First-principles data

## monoclinic ZrHf3Cu2 (Cm, no. 8)
r2SCAN results
mean density of states in a window of roughly ±0.4 eV centred on E_F: 0.868 states/eV per atom

## elpasolite CrKRb2F6
MACE-MPA-0 (machine-learned potential) results
frequency of the highest optical mode at Γ in the computed cell: 502.8 1/cm

## zincblende InP (110), 16.9-Å-thick slab
GLLB-SC results
calculated direct band gap: 1.784 eV
measured: bulk InP (zincblende, F-43m): band gap = 1.34 eV (298 K, direct)

## CaMgCo4O8 (Amm2)
LDA results
average nearest-neighbor distance around Mg (CN = 8): 2.211 Å

## tetragonal CuCoAl2 (P4/mmm, no. 123)
r2SCAN results
mean density of states in a window of roughly ±0.4 eV centred on E_F: 0.417 states/eV per atom

## hexagonal GaInO3 (P63/mmc, no. 194), neutral point defect v_In, 30-atom host supercell, chemical potentials taken from the elemental phases
SevenNet-0 (machine-learned potential) results
E_form: 7.88 eV

## trigonal GaInNAs (11-20) (P3m1, no. 156), 7.5-Å-thick slab
PBEsol results
⟨d_NN⟩: 2.073 Å
film thickness (nucleus to nucleus): 6.788 Å
closest atom–atom distance: 1.842 Å

## monoclinic MoWTe4 (Cm, no. 8), 2D form, 1 monolayer
MACE-MPA-0 (machine-learned potential) results
remark: doubtful: it includes the strain energy of another functional's geometry
formation energy from the elements: -0.20 eV per atom

## RbBr, (001)-oriented slab, thickness: approx. 10 Å
vdW-DF-C09 results
calculated direct band gap: 4.630 eV

## orthorhombic VOCl (Pmmn, no. 59), point defect Se_Cl, doped with 25% selenium and biaxially strained by +1.5% in the (001) plane
vdW-DF-C09 results
total magnetization of the cell: 7 Bohr magnetons
maximum atom-resolved spin moment: 1.795 Bohr magnetons

## L10 NiPt (110), 3.8-Å-thick slab
PBE results
remark: doubtful: it includes the strain energy of another functional's geometry
specific surface energy: 2.35 J/m2

## wurtzite ZnTe (10-10) (P63mc, no. 186), 11.1-Å-thick slab
PBE+D3(BJ) results
ionization energy: 5.11 eV
measured: ZnTe (cubic): ionisation energy = 5.76 eV (298 K, photoelectric threshold)

## cubic LaB6 (Pm-3m, no. 221)
r2SCAN+D4 results
mean density of states in a window of roughly ±0.4 eV centred on E_F: 0.126 states/eV per atom

## monoclinic WTi2Si2Ge4 (C2, no. 5)
r2SCAN results
formation energy from the elements: -0.28 eV per atom

## brookite TiO2 (Pbca), (010) surface, 4.6 Å film
LDA results
ionization energy: 8.45 eV
measured: TiO2 (phase not stated): ionisation energy = 7.3 eV

## rhombohedral Pb4S2SeTe (R3m, no. 160), point defect As_Se, site fraction 1/4
PBEsol results
remark: doubtful: it includes the strain energy of another functional's geometry
substitution energy E_sub: 1.51 eV